DFT results

bare (110) face of molybdenum, reaction C5H9O* → C4H9* + CO* at a full inhibitor layer of pivalic acid (bound by tBuCOOH → C5H9O* + O* + ½ H2; 2.6 per nm²), lateral cell area: 1.54 nm² / RPBE//r2SCAN+rVV10 (remark: r2SCAN+rVV10 missed its lab check on layers' densities and losses) / reaction barrier: 1.85 eV
the reaction RhCl(PF3)* → Rh(PF3)* + Cl* on Al/Rh-terminated RhAl(110) / harmonic transition-state theory on r2SCAN+rVV10//rev-vdW-DF2 (remark: the same calculation in rev-vdW-DF2 missed its lab check on barriers; the saddle has no imaginary mode on a rigid slab) / log₁₀ of the forward rate constant k_f (s⁻¹) at 200 °C: 8.4 / log₁₀ of the forward rate constant k_f (s⁻¹) at 300 °C: 9.1 / log₁₀ of the forward rate constant k_f (s⁻¹) at 400 °C: 9.6 / log10 k_b (s⁻¹ per site, unit coverages) at 300 °C: 10.2
gas-phase ion-pair formation e⁻ + n-C5H12 → CH3CHCH2CH2CH3⁺ + H⁻ + e⁻, parent molecule: pentane / PBE0-D3(BJ)//ωB97X-D3(BJ) (remark: not checked against measurements) / thermodynamic energy threshold E_thr at 0 K: 10.45 eV
an isolated pair of neutral Be and Bi atoms, lowest electronic state found, head-on collision, by centre-of-mass energy / scalar-relativistic LDA (remark: not checked against measurements) / distance of closest approach r_0 at E = 300 eV: 0.625 Å / distance of closest approach r_0 at E = 1000 eV: 0.4097 Å / distance of closest approach r_0 at E = 3000 eV: 0.2617 Å